Simulation summary

* S substituting for Mo at the (112)[1-10] symmetric tilt grain boundary in C11b MoSi2, one solute atom per 0.82 nm²: RPBE (remark: not checked against measurements; the solute relaxes over 1 Å off that site) impurity segregation energy at the most favourable site with respect to a substitutional lattice site in bulk MoSi2 (negative = exothermic) -1.95 eV
* GaN(0001) with θ(OH) = 0.75 and θ(H2O) = 0.25 per top-layer Ga atom, reaction O-H* + SiMe3(NMe2) → O-SiMe3* + HNMe2 (SiMe3(NMe2) = (dimethylamino)trimethylsilane), 1.05 nm² periodic slab model: optB88-vdW//r2SCAN+rVV10 (remark: not checked against measurements; the polar slab has an unscreened field; the slab has a lower form) final-state energy with products adsorbed, relative to reactants at infinite separation -1.00 eV, reaction energy from the separated reactants to the separated products -0.59 eV, energy cost of desorbing the volatile by-product 0.41 eV
* H2S adsorbed on amorphous InGaZnO4 with 6.9 OH per nm², coverage 0.86 per nm², intact: HSE06-D3//r2SCAN+rVV10 (remark: not checked against measurements; one small patch, and a learned potential made the glass; the surface is metastable, as it has a lower form; at best metastable, as a reacted form is lower in r2SCAN+rVV10) energy of adsorption, negative when adsorption is favorable -0.63 eV
* 4H-SiC, Mo replacing Si (Mo_Si), polytype 4H, cubic (k) Si site, charge state +2, direction-averaged, carrier scattering of phonons omitted: r2SCAN + T-matrix and Boltzmann transport (remark: this method missed its lab check on dopants that give free carriers; the defect's scattering is probably a little low) phononic thermal conductivity at 300 K with 1 × 10¹⁷ defects per cubic centimeter 426 W/(m K), κ_lat(300 K) at a defect concentration of 1×10¹⁸ cm⁻³ 406 W/(m K), κL at 300 K with 1 × 10¹⁹ defects/cm³ 317 W/(m K), lattice heat conductivity for 1 × 10²⁰ defects per cubic centimetre at 300 K 167 W/(m K)